Computed values

DFT (PBEsol) gives chalcopyrite MnGeAs2 an E_form of 0.12 eV atom⁻¹.
revTPSS predicts that rutile RuO2 has a Ru spin moment of 0.00 μB.